First-principles data

PBEsol, harmonic predicts that ZrGe (Fm-3m) (element: Ge) has a 1D u<sub>rms</sub> (Ge, 298 K, PBEsol) of 0.070 Å.